With HSE06, we obtain for a F–Al defect pair (F_{O}–Al_{Zr}) in monoclinic zirconia in P2_1/c (charge +1, spin 1/2, on the O site with 3 Zr at a mean 2.09 Å, about C1 symmetry, nucleus: F with 2 Zr at 2.22 to 2.23 Å and 1 Al at 2.38 Å, part of the defect, 2.64 Å from the atom with the most spin) (remark: a lower, rearranged state exists) a local spin population from Voronoi analysis of 0.002 electrons and a local p-channel spin population (PAW-sphere projection) of 0.003 electrons. Calculations on Cl interstitial in amorphous InGaZnO4 (cooling rate 270 K/ps) (at a site where it sits at charge -1 as a chloride ion, Cl bonded to Zn at 2.38 Å, Zn at 2.40 Å and In at 2.75 Å, EF at the CBM, referenced to ½Cl2) with HSE06 (relaxed in HSE06) (remark: a learned potential made the glass; not checked against measurements; one site in one model) yield a formation energy in charge state -1 of -0.97 eV. With r²SCAN, we obtain for a Ge–Al defect pair (Ge_{Ga}–Al_{Ga}) in beta-gallium oxide (charge state +1, at two Ga sites coordinated by 6 O at 1.94–2.07 Å and 4 O at 1.84–1.87 Å, respectively) a Q_O (Bader, single atom at r = 0.8 Å from the defect centre) of -1.37 e, a mean Bader charge on the 2 O atoms in the lower-valued of 2 groups at 2.2 Å from the defect centre of -1.39 e, a Bader charge of one O atom 2.2 Å from the defect center (higher value of the 2 types at that distance) of -1.29 e, a q_Bader(Ga) for one atom 2.7 Å from the defect center (lower of 2 distinct values at this distance) of 1.91 e, a Bader charge of one Ga atom 2.7 Å from the defect center (higher value of the 2 types at that distance) of 2.00 e and a 2-atom average of the O net atomic charge (Bader) at 2.9 Å from the defect center of -1.38 e. Calculations on gaseous PMe2(tBu) (name: (tert-butyl)dimethylphosphine) with ωB97X-D3(BJ) yield a Hirshfeld atomic charge of P of 0.10 e, a Hirshfeld charge q(CH3) of each methyl ligand of -0.03 e and a net charge on the tert-butyl ligand from Hirshfeld population analysis of -0.03 e. With r2SCAN+rVV10, we obtain for the band of the bend of OH bonded to Mo (one mode per cell) at the reacting site before the step O-MoCl3(OH)* + H2O → O-MoCl2(OH)2* + HCl (earlier: MoCl5 binds at O-H and loses Cl as HCl, then H2O replaces the grafted group's Cl with OH, releasing HCl) on hydroxylated α-cristobalite SiO2(101) (single silanols, 4.9 OH/nm²) (cell area 1.6 nm²) (remark: such values missed their lab check in r2SCAN+rVV10) a harmonic wavenumber of 1124 cm^-1 and a harmonic frequency with H replaced by D of 814 cm^-1. With r²SCAN, we obtain for a Ga atom (bonded to 4 O at 1.82 to 1.88 Å) in amorphous In-Ga-O with In:Ga = 1:1 (non-defective cell, melt-quench realization 5) (remark: such values missed their lab check; a learned potential made the glass) a C_Q (e²qQ/h) of ⁷¹Ga of 34.0 MHz and an EFG asymmetry parameter η of 0.43. Calculations on scission of SiH3N(CH3)2* into N(CH3)2* and SiH3* on Si-terminated MoSi2 (112) in its tetragonal form, precovered with 19.4 Mo atoms per nm² (surface cell area 1.24 nm²) with rev-vdW-DF2 (remark: this method missed its lab check on clean surfaces' barriers; the surface itself rearranges; the layer rearranges into a lower form than its reference; an adsorbed state may be short-lived; it may split as it lands; the barrier may be too high, as the path starts above the reactants' lowest state; the layer rearranges into a higher form than its reference, and a lower one may exist) yield an activation energy (Ea) relative to the adsorbed reactant state of 1.30 eV. With r²SCAN, we obtain for Be on Si's site in 4H-SiC in P63mc (4H polytype, charge 0, C1 symmetry, local vibrational mode: the highest of 2, mainly a stretch of C-Be, in a phonon gap) (remark: the ground state's spin is unsure) a kinetic energy distribution (KED) fraction for one carbon atom 1.78 Å from the defect's beryllium of 0.56, a fractional contribution of the defect's beryllium atom to the kinetic energy of the mode of 0.22 and a vibration angle of the defect's Be atom with respect to the c-axis of 1 °. With PBEsol on HSE06 geometries, we obtain for an O vacancy with 2 La in place of Hf and Zr beside it (charge 0; 0.8 Å into the orthorhombic Hf0.5Zr0.5O2 from the interface; nearest its centre are La at 1.8 Å, O at 1.9 Å and La at 2.1 Å) in a stack of orthorhombic Hf0.5Zr0.5O2(100) on amorphous SiO2 (remark: atoms' shifts narrowly missed their lab check; one small model of the interface; the alloy is an ordered stand-in; includes a wider rearrangement of the stack; atoms move off their sites) a change in initial-state O 1s binding energy caused by the defect at one atom 5.2 Å from its centre of 0.09 eV. With HSE06, we obtain for Sr replacing Sc in ScAl7N8 in Cm (ordered alloy) (remark: this charge state isn't settled) a dNN(Sr–N) at q = +2 of 2.29 Å, a Sr displacement from the ideal lattice site, charge state +2 of 0.08 Å, a dNN(Sr–N) at q = +1 of 2.25 Å, a Sr displacement from the ideal lattice site, charge state +1 of 0.17 Å, a dNN(Sr–N) at q = 0 of 2.27 Å and a Sr displacement from the ideal lattice site, charge state 0 of 0.17 Å. Calculations on the band of the bend of SiH bonded to three Ru (2 modes per cell) at the reacting site before the step SiH2* → SiH* + H* (earlier: SiH4 dissociates at its bond to H, then the fragment gives H to the face) on uncovered (0001) face of ruthenium (cell area 1.0 nm²) with PBEsol (remark: not checked against measurements; one H had left the Si atom beforehand, which the equation doesn't show) yield an integrated IR absorption intensity per cell, polarised along the surface normal of 0.0 km/mol. With harmonic transition-state theory on RPBE//rev-vdW-DF2, we obtain for the SiH2Cl–H bond-breaking step SiH3Cl* → SiH2Cl* + H* on Si-terminated CoSi2(111) with 1.8 PF3 nm⁻² preadsorbed (surface cell area 1.12 nm²) (remark: the saddle is mainly another motion than the bond's breaking; DFT didn't follow the whole path; the reactant is unbound in this method, so this means little) a log₁₀ of the forward rate constant kf (s⁻¹) at 200 °C of 6.2, a log₁₀ of the forward rate constant kf (s⁻¹) at 300 °C of 7.3 and a log₁₀ of the forward rate constant kf (s⁻¹) at 400 °C of 8.1.